Calculated properties

formula  case  method  remark  ⁶⁷Zn quadrupolar coupling constant C_Q [MHz]  quadrupole asymmetry parameter η
amorphous InGaZnO4 quenched at 270 K/ps  Zn atom (neighbours O at 1.90, 1.91, 1.99 and 2.22 Å; nearest metal Zn at 2.68 Å; 2.7 Å from the defect) at an O vacancy (charge +2; the missing O was bonded to 2 Ga and 1 Zn; nearest metals Ga at 2.1 Å, Ga at 2.7 Å, Zn at 2.7 Å, Ga at 3.4 Å and Zn at 3.9 Å)  LAK on r2SCAN geometries  such values missed their lab check; a learned potential made the glass  38.5  0.81